Calculated properties

- Ni$_2$Pd$_5$Au$_2$ in P-1, #2: r2SCAN mean Bader atomic volume of nickel 11.2 Å^3, mean Bader atomic volume of palladium 15.2 Å^3, mean Bader atomic volume of gold 17.3 Å^3
- Zr$_6$Co$_7$Al$_{16}$ in Fm-3m, #225: r2SCAN mean Bader atomic volume of zirconium 16.2 Å^3, mean Bader atomic volume of cobalt 25.0 Å^3, mean Bader atomic volume of aluminum 10.0 Å^3
- CaYF$_5$ in C2/c, #15: r2SCAN mean Bader atomic volume of calcium 12.1 Å^3, mean Bader atomic volume of yttrium 11.3 Å^3, mean Bader atomic volume of fluorine 13.0 Å^3
- Hf$_4$FeNiP$_2$ in Pm, #6: r2SCAN mean Bader atomic volume of hafnium 14.3 Å^3, mean Bader atomic volume of iron 17.2 Å^3, mean Bader atomic volume of nickel 16.9 Å^3, mean Bader atomic volume of phosphorus 19.5 Å^3